Calculated properties

Task: estimate the r2SCAN+U result for VTaZrO$_6$ (P4$_2$nm).
Answer: F$_{vib}$ including zero-point energy at 50 K 67 meV/atom, F$_{vib}$ including zero-point energy at 100 K 66 meV/atom, F$_{vib}$ including zero-point energy at 200 K 57 meV/atom, F$_{vib}$ including zero-point energy at 298 K 42 meV/atom, F$_{vib}$ including zero-point energy at 600 K -42 meV/atom and F$_{vib}$ including zero-point energy at 1000 K -209 meV/atom

Q: What does r2SCAN give for TiRhMnS$_4$ (Cm) (absolute temperature 300 K) (remark: metallic, and in good metals electrons carry most of the heat; the lattice part leaves out scattering by electrons, so may be too high)?
A: The κ$_L$ along a is 1.7 W/(m·K), the LTC along the b-axis is 2.8 W/(m·K) and the lattice thermal conductivity along the c axis is 2.1 W/(m·K).